An N atom (bonded to 3 C, and to Hf of the surface) of intact adsorbed NMe3 on fluorinated monoclinic HfO2(-111), with 18.3 F per nm² (coverage 0.76 per nm²) was studied in r²SCAN ΔSCF on r²SCAN+rVV10 geometries (remark: its lab check passed, but had no case like this; the surface is metastable, as it has a lower form; a bond of the surface opens), where its BE(N 1s) relative to E_vac of the surface prior to adsorption (single-line experimental calibration) equals 406.67 eV.
Within PBEsol, the zinc blende polymorph of Al0.67Sc0.33N with an anion-site P fraction of 4.17% (fully relaxed, single Al32Sc16P2N46 SQS) (remark: not checked against measurements) is found to have a unit-cell dimension a of 4.575 angstrom.
the transition state of the gas-phase protolysis Ta(OH)Cl4 + H2O → Ta(OH)2Cl3 + HCl (singlet path) was studied in ωB97X-D3(BJ), where its imaginary-mode wavenumber (magnitude) equals 466 cm^-1 and its Hirshfeld fragment charge (first reactant) equals 0.00 e.
Within r²SCAN+rVV10, the reaction B(C2H5)3(g) → B(C2H5)2* + C2H5* (dissociative adsorption; B(C2H5)2 goes to the N rest atom and C2H5 to the Ga adatom) at an adatom and the nearest rest atom (bare Ga and bare N) on clean GaN(000-1)-2×2 with Ga adatoms (1.05 nm² cell) is found to have a Bader charge on the reacting N atom in the transition state of -1.75 e, a Bader charge on the reacting Ga atom in the transition state of 1.46 e, a Bader charge on the reacting B atom in the transition state of 1.92 e and a Bader charge on the reacting C atom in the transition state of -0.52 e.
Within ωB97M-V/SMD//B3LYP-D4, the second transition state in the aqueous cleavage of the Si-H bond of SiH2(NH2)-H (a cluster model of hydrogen-rich nitride or polysilazane) by F⁻ (3 further explicit waters, etchant at 1 mol/L, associative path; at this point: H transfer) is found to have a WBI(Si–H_leaving) of 0.89, a net atomic charge of the silicon centre from intrinsic atomic orbitals of 1.00 e and an IAO partial charge of the leaving hydrogen atom of -0.22 e.
Si(111), with one F on each top Si atom, after adsorbing 1.7 F per nm² (1.15 nm² cell) was studied in rev-vdW-DF2//r²SCAN+rVV10 (remark: a rebuilt layer, which a real surface needn't reach; r2SCAN+rVV10 missed its lab check on level shifts), where its modification-induced vacuum level shift, measured against the potential deep inside the slab equals -0.02 eV.
the transition state of the gas-phase protolysis Pt(CH3)2CpCl + HCl → Pt(CH3)CpCl2 + CH4 (step 1 of 2 along the singlet reaction coordinate) was studied in ωB97X-D3(BJ), where its H-C bond distance (bond that forms during the reaction) equals 1.27 angstrom and its H–C Mayer BO (bond made in the reaction) equals 0.51.
the reactant complex (RC) for the ligand-exchange reaction MoO2(C2H5)Br + Zn(C2H5)2 → MoO2(C2H5)2 + Zn(C2H5)Br in the gas phase (spin singlet) was studied in ωB97X-D3(BJ), where its Mo-Br internuclear distance for the bond broken in going from reactants to products equals 2.40 angstrom, its Mo-Br Mayer bond order (bond broken by the reaction) equals 1.03, its Zn-C internuclear distance for the bond broken in going from reactants to products equals 1.97 angstrom, its Zn-C Mayer bond order (bond broken by the reaction) equals 0.96, its Mo-C bond distance (bond that forms during the reaction) equals 3.69 angstrom and its Mo–C Mayer BO (bond made in the reaction) equals 0.00.
Within rev-vdW-DF2 on r²SCAN+rVV10 geometries, the reaction Si-Si + CH3OH → Si-OCH3 + H-Si of one molecule with one Si-Si bond in a-Si:H supercell of composition H12Si108 (hydrogen atomic fraction 10%) (at one 2.43 Å bond picked for a low product, with the attacked Si bonded to 4 Si, and the leaving Si to 4 Si at angles of 62°, 91° and 119° to the bond) (remark: the same calculation in r2SCAN+rVV10 missed its lab check on reaction energies; a learned potential made the glass; some cells of the glass have a lower form) is found to have an E(product) − E(empty glass) − E(free molecule) of -1.17 eV.
tungsten substituting for gallium near the interface of amorphous Al2O3 on amorphous InGa3Zn2O8 (6.4 Å into the a-InGa3Zn2O8 from interface 1) was studied in TASK (remark: one site in one model; shallow levels aren't counted; includes a wider rearrangement of the stack), where its equilibrium trap charge state with EF at Ev of a-InGa3Zn2O8 equals 3 e and its defect charge state with the Fermi level at the conduction band edge of amorphous InGa3Zn2O8 equals 2 e.
Within r²SCAN, a Ga–Ga defect pair (Ga_Hf–Ga_Hf) in ordered Hf0.5Zr0.5O2 (space group #7) (polar o-phase, (001) planes stacked Hf/Zr/Hf/Zr, q = -2) is found to have an O Bader charge (one atom, 4.9 Å from the defect center) of -1.31 e and a Zr Bader charge (one atom, 5.3 Å from the defect center) of 2.66 e.
Within harmonic transition-state theory on rev-vdW-DF2, the Al(CH3)2* + CuCl* → Al(CH3)2Cl* + Cu* step on the (001) facet of the η2 phase of CuAl with Al/Cu termination, Miller indices referred to axes b < c < a (remark: this method missed its lab check on barriers) is found to have a log10 of the forward rate coefficient in s⁻¹ per surface site at 200 °C, for unit coverages of the reactants of 9.8, a log10 of the forward rate coefficient in s⁻¹ per surface site at 300 °C, for unit coverages of the reactants of 10.3, a log10 of the forward rate coefficient in s⁻¹ per surface site at 400 °C, for unit coverages of the reactants of 10.7 and a lg(k_rev/s⁻¹) at 300 °C, site-normalised, unit coverages of 11.0.
CH3C on aluminum-terminated D0₂₃-structured ZrAl3(110) was studied in optB88-vdW//rev-vdW-DF2 (remark: the same calculation in rev-vdW-DF2 missed its lab check), where its E_f (vs. CH4(g), H2(g)) equals 1.89 eV.
Sb on the Y site (Sb_Y) in cubic yttrium oxide (Y site with O coordination number 6 and average bond distance 2.28 Å, supercell moment 0 μB for charge -2, 1 μB for charge -3) was studied in HSE06 (remark: it has rearranged away from the named sites; one charge is never the lowest (negative U); such values missed their lab check), where its E_rel (q = -2, from the q = -3 geometry) equals 1.99 eV.
Within transition-state theory on rev-vdW-DF2//r²SCAN+rVV10, the reaction Si3H8(g) → Si3H7* + H* (dissociative adsorption) at the two atoms of one dimer (bare Ge and bare Ge) on otherwise H-passivated Ge(001)-2×1 surface (surface supercell of 2.56 nm²) (remark: r2SCAN+rVV10 missed its lab check on barriers) is found to have a log10 of the number of barrier crossings per second per free site from the gas at 1 Torr, 300 °C of -0.3, a log10 of the number of barrier crossings per second per free site from the gas at 1 Torr, 400 °C of -0.2, a log10 of the number of barrier crossings per second per free site from the gas at 1 Torr, 500 °C of -0.1, a log10 of the rate constant in s⁻¹ from the adsorbed state at 300 °C of 7.4, a log10 of the rate constant in s⁻¹ from the adsorbed state at 400 °C of 8.1 and a log10 of the rate constant in s⁻¹ from the adsorbed state at 500 °C of 8.6.
monoclinic P21/c Hf0.5Zr0.5O2 with 3.12% cation-site Mg doping and 1.56% of O sites vacant for charge compensation (epitaxially strained to the (001) plane of the polar phase at +3% biaxial strain, in its own lowest-energy orientation, single Zr16Hf15MgO63 SQS) was studied in LDA (remark: not checked against measurements), where its energy above the polar Pca2_1 film equals -109.1 meV per formula unit.
Within r²SCAN-D4/SMD//B3LYP-D4, the reaction HCl + AlCl2(PH2)(H2O) → PH3 + AlCl3(H2O) in aqueous solution (1 molar in pure water, molecules treated as undissociated, explicit solvent omitted) (remark: checked against only a few measurements) is found to have a Gibbs free energy change for the reaction at 25 °C of -114.8 kJ mol⁻¹.
Mo on the Al site (Mo_Al) in luzonite Ga0.75Al0.25As (ordered alloy, chemical potentials referenced to the elemental phases) was studied in r²SCAN with HSE06 band edges (remark: not checked against measurements), where its formation energy with the Fermi level at midgap equals 2.94 eV and its most stable charge state with the Fermi level at midgap equals 1 e.
An O atom (bonded to 1 In, 1 Ga and 1 Zn; 3.49 Å from the defect) at interstitial H (charge -1; as a hydroxyl; nearest metals Zn at 2.5 Å, Zn at 2.6 Å, Ga at 2.7 Å, In at 2.9 Å and Zn at 3.0 Å) in amorphous In-Ga-Zn oxide (In:Ga:Zn = 1:1:2) was studied in LAK on r²SCAN geometries (remark: such values missed their lab check; a learned potential made the glass; metals trap two of the electrons, and in HSE06 such forms are almost never as stable as charge +1; includes a lasting rearrangement of the glass), where its oxygen-17 quadrupolar coupling C_Q equals 4.39 MHz.
Within ωB97M-V/SMD//B3LYP-D4 with 12 explicit outer waters, the complexation reaction [VO(OH)3] + C6H8O7 ⇌ [VO(C6H6O7)(OH)(H2O)] + H2O in aqueous medium (ligand, in any protonation state: citrate) (remark: not checked against measurements, and ωB97M-V/SMD's mean absolute error on binding constants is 2.5 log units) is found to have a base-10 logarithm of the equilibrium constant at 25 °C of 4.4 and a standard reaction free energy ΔG° at 25 °C of -25.3 kJ mol⁻¹.
breakdown of CHCCHCHCO already adsorbed on iridium (100) into CHCHCCH* and CO* was studied in optB88-vdW//rev-vdW-DF2 (remark: the same calculation in rev-vdW-DF2 missed its lab check), where its energy barrier for the surface reaction from the adsorbed initial state equals 0.37 eV.
Within ωB97M-V/SMD//B3LYP-D4, the third transition state in the aqueous cleavage of the Si-Si bond of SiH(OSiH3)2-SiH3 (a cluster model of silicon's native oxide) by NH2O⁻ (3 further explicit waters, etchant at 1 mol/L, associative path; at this point: H transfer) is found to have a net atomic charge of the silicon centre from intrinsic atomic orbitals of 1.68 e and an IAO partial charge of the leaving silicon atom of 0.05 e.
polar orthorhombic HfO2 (space group Pca2_1) with 12.5% of the cations replaced by Y and 6.25% by W (fully relaxed, single Hf26Y4W2O64 SQS) was studied in r²SCAN+rVV10, where its V/N_cation equals 33.78 Å^3 and its ⟨δ_polar⟩ of the anions from fluorite sites equals 0.271 angstrom.
Within RPBE, an O dangling bond (backed by one Si) near the interface of SiO2 on Si0.5Ge0.5(001) strained to Si (5.3 Å into the amorphous SiO2 from interface 1, total charge 0, reaction: O-H + H′2 → O-H′ + HH′) (remark: one path at one site in one model; the products have a lower arrangement; the same calculation in HSE06 missed its lab check) is found to have an energy of the final state with respect to the neutral passivated site alone and a free H2 molecule of 0.20 eV.
Within optB88-vdW//rev-vdW-DF2, the elementary step acac* + N2H4* -> Hacac* + NH2NH* on the Rh(100) surface (Hacac: acetylacetone (enol), acac: acetylacetonate) (remark: not checked against measurements) is found to have an energy change of the surface reaction, each species adsorbed on its own of -0.37 eV.
W on the Al site (W_Al) in cubic ordered AlSb0.75As0.25 (space group #215) (chemically ordered alloy) was studied in DD-RSH-CAM (remark: spin-orbit coupling matters here, and is left out; less sure for a partly filled d or f shell; a charge may not be stable), where its (−/0) charge transition level above the VBM equals 1.45 eV and its (−/0) charge transition level below the CBM equals 0.02 eV.
Within RPBE//r²SCAN+rVV10, the etch step CF3I(g) → CF2 (near the surface, with no covalent bond to it) + F (on 1 Si) + I (on 1 C and 1 Si) (CF3I breaking its C-I bond) on 4H-SiC(11-20), bare (cell area 1.07 nm²) (remark: not checked against measurements) is found to have an energy barrier from the adsorbed state of 0.54 eV, a transition-state energy relative to the separated reactants of 0.27 eV and a reverse activation energy of 0.95 eV.
Within r²SCAN, an O atom (bonded to 2 Ga and 1 Zn; 1.89 Å from the defect) at interstitial H (charge +1; as a hydroxyl; nearest metals Ga at 2.4 Å, Ga at 2.4 Å, Ga at 2.5 Å, Ga at 2.9 Å and Zn at 3.1 Å) in amorphous gallium zinc oxide with an atomic Ga:Zn ratio of 5:1 (remark: not checked against measurements; a learned potential made the glass; without the cell's charged background, about 0.2 eV higher per unit of positive charge; with the core hole its sign may differ) is found to have an O 1s BE shift (initial state only) vs. mean O BE of the defect-free film of -0.12 eV and an O 1s BE shift (initial state only, same atom, defective minus pristine) of 0.18 eV.
A Ga atom (neighbours O at 1.81, 1.84, 1.86 and 1.87 Å; nearest metal Ga at 2.93 Å; 7.22 Å from the defect) at an O vacancy holding one H (charge 0; as H on metal; the missing O was bonded to 4 Ga; nearest metals Ga at 1.7 Å, Ga at 2.0 Å, Ga at 2.1 Å, Ga at 2.1 Å and Ga at 3.3 Å) in amorphous indium gallium oxide with an atomic In:Ga ratio of 1:2 was studied in HSE06 on r²SCAN geometries (remark: a learned potential made the glass; this form is never the stable one in HSE06), where its s contribution to the local spin moment in the PAW sphere equals 0.003 electrons, its α minus β p-electron population in the atom's PAW sphere equals 0.003 electrons and its d-orbital spin population in the atom's PAW sphere equals 0.001 electrons.
Within HSE06 + one-dimensional multiphonon theory, a La–vacancy defect pair (La_Al–Vac_O) in alpha-alumina (spin-polarized, total moment 0 μB at charge state +2 and 1 μB at charge state +1, not the lowest-energy structure but a metastable one at charge state +2) (remark: other routes probably dominate; such values missed their lab check badly, and real capture can be far faster) is found to have a direct MPE electron capture cross section at 300 K (initial charge +2) of 9.5e-24 cm², a direct MPE electron capture cross section at 150 K (initial charge +2) of 1.7e-24 cm², a direct MPE electron capture cross section at 450 K (initial charge +2) of 1.1e-22 cm², a Cn (300 K, direct multiphonon capture, defect charge q = +2 before capture) of 1.8e-16 cm³/s and an activation energy of the electron capture cross-section near 300 K, charge state +2 of 0.12 eV.
Within r²SCAN+rVV10, a shorted capacitor of tetragonal (P4mm) BaTiO3 (001) on SrO-ended SrRuO3(001) and under Ag(001) (17 cation planes thick, ending in TiO2, cubic perovskite SrRuO3 and fcc Ag strained to fit the film, abrupt single-domain model, polarized away from the top interface, at the interface that the polarization points toward) (remark: not checked against measurements) is found to have an interplanar distance from the film's interfacial cation layer to the nearest electrode plane of 1.88 angstrom, a rumpling of the electrode's first atomic plane of 0.14 angstrom, a total Bader charge in the interface-side half of the electrode slab of 0.44 e/nm², a Bader atomic charge averaged over the film's outermost O atoms of -1.32 e and a z(outermost O) − z(outermost cations) in the film (z pointing outward) of -0.11 angstrom.
Within HSE06-D3(BJ)//r²SCAN+rVV10, the reaction Mn(NH2)* + Cl* + NH3(g) → Mn(NH2)2* + HCl(g) at a top Mn atom (originally bonded to 5 Cl) on (10-14) MnCl2 surface (cell area 1.58 nm²) (remark: not checked against measurements) is found to have a reaction energy of the ligand's uptake of 1.08 eV.